1. ordered Mg0.5Zn0.5Se [Cm]: WC (remark: doubtful: it includes the strain energy of another functional's geometry) energy relative to the Pmc21 ordering 6.445 meV atom⁻¹